DFT results

TaRu6Al5 (Cmmm)
functional: r²SCAN
volumetric mass density: 9.34 g/cm^3
E_compound − E_competing phases: -8 meV per atom
atomisation energy per atom: 6.06 eV atom⁻¹
electronic density of states at the Fermi level N(E_F): 0.67 per eV per atom

CuAlSnS4 (Imma)
functional: r²SCAN
volumetric mass density: 4.22 g/cm^3
E_compound − E_competing phases: -4 meV per atom
atomisation energy per atom: 3.99 eV atom⁻¹
observed: CuAlSnS4 (α, cubic): density = 4.171 g/cm³ (calculated from X-ray cell)

Cu2MgSiTe4 (I-42m)
functional: r2SCAN+rVV10
volumetric mass density: 5.23 g/cm^3
E_compound − E_competing phases: 25 meV per atom
atomisation energy per atom: 3.43 eV atom⁻¹

silicon monosulfide (SiS) (Pnma)
functional: r2SCAN+rVV10
volumetric mass density: 2.59 g/cm^3
E_compound − E_competing phases: 448 meV per atom
atomisation energy per atom: 4.06 eV atom⁻¹
electronic density of states at the Fermi level N(E_F): 0.04 per eV per atom
observed: SiS (phase not stated): density = 1.853 g/cm³ (288 K)

potassium tantalate (KTaO3) (Pm-3m)
functional: r²SCAN
volumetric mass density: 7.01 g/cm^3
E_compound − E_competing phases: -86 meV per atom
atomisation energy per atom: 6.39 eV atom⁻¹
observed: density = 7.013 g/cm³ (perovskite type, X-ray cell volume)

La2SnSe (I41/amd)
functional: HSE
volumetric mass density: 6.16 g/cm^3
E_compound − E_competing phases: 16 meV per atom

SrSmGa3O7 (Cmm2)
functional: r²SCAN
volumetric mass density: 5.54 g/cm^3
E_compound − E_competing phases: 11 meV per atom

Mg3CdO4 (Cm)
functional: r²SCAN
volumetric mass density: 4.02 g/cm^3
E_compound − E_competing phases: 133 meV per atom
atomisation energy per atom: 4.61 eV atom⁻¹

Fe5Co6Al (Immm)
functional: r²SCAN
volumetric mass density: 7.99 g/cm^3
E_compound − E_competing phases: 1 meV per atom
atomisation energy per atom: 4.88 eV atom⁻¹
electronic density of states at the Fermi level N(E_F): 0.19 per eV per atom

LiEr4Ge4 (Pnma)
functional: r²SCAN
volumetric mass density: 8.23 g/cm^3
E_compound − E_competing phases: -20 meV per atom
electronic density of states at the Fermi level N(E_F): 0.36 per eV per atom

Mg2Ge3O8 (P63mc)
functional: r²SCAN
volumetric mass density: 4.91 g/cm^3
E_compound − E_competing phases: 47 meV per atom
atomisation energy per atom: 5.06 eV atom⁻¹

MoO(PO4) (P4/n)
functional: r2SCAN+rVV10
volumetric mass density: 4.32 g/cm^3
E_compound − E_competing phases: -21 meV per atom
atomisation energy per atom: 5.67 eV atom⁻¹
observed: density = 4.06 g/cm³ (single crystal, directly measured density)